Compound & Case & Functional & Remark & Result \\
\hline
gas-phase ligand-exchange reaction MoO₂Br₂ + Zn(C₂H₅)₂ → MoO₂(C₂H₅)Br + Zn(C₂H₅)Br & - & transition-state theory with Eckart tunneling on ωB97M-V//ωB97X-D3(BJ) & not checked against measurements & high-pressure-limit log₁₀(reaction efficiency per collision) at 100 °C -7.5; high-pressure-limit log₁₀(reaction efficiency per collision) at 200 °C -7.3; high-pressure-limit log₁₀(reaction efficiency per collision) at 300 °C -7.2; high-pressure-limit log₁₀(reaction efficiency per collision) at 400 °C -7.1 \\
pristine Ru(0001) & reaction MoO2Cl2 → MoO2Cl* + Cl* at a full inhibitor layer of acetylacetone (enol) (bound by Hacac → C5H7O2* + ½ H2; 2.5 per nm²), less one molecule per cell,, 1.57 nm² cell, gas at 10 Pa & transition-state theory on rev-vdW-DF2//r2SCAN+rVV10 & not checked against measurements; an upper limit; with estimated vibrations & log10 of the reactive sticking coefficient at 400 °C 0.0 \\